Crystal; Symmetry; Theory; Result
Fe5Ni2; I4/mmm; r²SCAN; "u_rms,∥c(Fe, 298 K) 0.071 Å; rms displacement of Fe perpendicular to c at 298 K 0.072 Å; u_rms,∥c(Ni, 298 K) 0.079 Å; rms displacement of Ni perpendicular to c at 298 K 0.095 Å"
ordered Mg0.5Cd0.5S; R3m; r²SCAN; "u_rms,∥c(Mg, 298 K) 0.118 Å; rms displacement of Mg perpendicular to c at 298 K 0.118 Å; u_rms,∥c(Cd, 298 K) 0.127 Å; rms displacement of Cd perpendicular to c at 298 K 0.131 Å; u_rms,∥c(S, 298 K) 0.113 Å; rms displacement of S perpendicular to c at 298 K 0.115 Å"